Ba3RuN3 (P6_3/m, hexagonal), (0001)-oriented surface, 8.2 Å thick film
functional: r2SCAN
density of electronic states g(E) within roughly 0.2 eV on either side of the Fermi level: 1.131 states/eV per atom

Fe4Al3, (001) film, about 10 Å thick ({100} on the underlying cubic axes)
functional: r2SCAN
density of electronic states g(E) within roughly 0.2 eV on either side of the Fermi level: 0.311 states/eV per atom
spin polarisation of the electronic states near the Fermi level: 9.14 %
max. atomic spin moment ms: 2.548 Bohr magnetons

AgSn5Sb4 (I4/mmm, tetragonal), (100)-oriented surface, 6.0 Å thick film
functional: PBEsol
density of electronic states g(E) within roughly 0.2 eV on either side of the Fermi level: 0.375 states/eV per atom

Ni6In2SnSb (P-6m2, hexagonal)
functional: HSE06
density of electronic states g(E) within roughly 0.2 eV on either side of the Fermi level: 0.422 states/eV per atom

MgLaAgSi2 (I-4m2, tetragonal)
functional: LDA
density of electronic states g(E) within roughly 0.2 eV on either side of the Fermi level: 0.449 states/eV per atom

RhNi2Te6 (P-31m), (10-10) surface, 5.8 Å film
functional: vdW-DF3-opt1
density of electronic states g(E) within roughly 0.2 eV on either side of the Fermi level: 1.022 states/eV per atom

ScSbSe (P4/nmm), (110) surface, 8.0 Å film
functional: r2SCAN
density of electronic states g(E) within roughly 0.2 eV on either side of the Fermi level: 0.499 states/eV per atom

Ti2Rh (I4/mmm), (110) surface, 4.3 Å film
functional: vdW-DF-cx
density of electronic states g(E) within roughly 0.2 eV on either side of the Fermi level: 1.518 states/eV per atom

Zr2AgIn (P4/mmm, tetragonal), (110)-oriented surface, 6.6 Å thick film
functional: HLE17
density of electronic states g(E) within roughly 0.2 eV on either side of the Fermi level: 0.944 states/eV per atom

Pt3Pd2, slab model of the (110) surface, around 8 Å thick, {100} surface in the parent cubic setting
functional: HSE06
density of electronic states g(E) within roughly 0.2 eV on either side of the Fermi level: 0.950 states/eV per atom

TbTl3 (Pm-3m), (111) surface, 5.4 Å film
functional: PBEsol
remark: not the ground state; doubtful: the average over energy may be far from the value at the Fermi level itself, and can even change the other way
density of electronic states g(E) within roughly 0.2 eV on either side of the Fermi level: 2.372 states/eV per atom

Cr4Ru, (100) film, about 10 Å thick ({210} on the underlying cubic axes), with W for the outermost Cr
functional: PBEsol
density of electronic states g(E) within roughly 0.2 eV on either side of the Fermi level: 1.060 states/eV per atom